- Mn1 O6 Po2 (space group #14): r2SCAN+U shifted to the HSE06 gap n at 589 nm along the indicatrix axis 15° from the crystallographic c axis 2.38, refractive index along the b axis at 589 nm 2.45, RI at 589 nm (vibration direction 19° from a) 2.53
- CsLaCdBr6 (space group P-31c): r2SCAN+rVV10 shifted to the HSE06 gap refractive index at 589 nm (E ⊥ c) 1.80, refractive index along the c axis at 589 nm 1.78
- Ge1 K1 S4 Sc1 (space group #11): r2SCAN+rVV10 shifted to the HSE06 gap refractive index (589 nm, nearly ⊥ ab plane) 2.31, refractive index along the b axis at 589 nm 2.37, RI at 589 nm (vibration direction 9° from a) 2.49
- Na2IrH7 (space group C2/c): r2SCAN+rVV10 shifted to the HSE06 gap n at 589 nm along the indicatrix axis 21° from the crystallographic c axis 1.83, RI at 589 nm (vibration direction 57° from a) 1.84, refractive index along the b axis at 589 nm 1.85